Sc8As4S3 [C2/m, monoclinic]
functional: DFT (r2SCAN)
enthalpy of formation: -1.69 eV atom⁻¹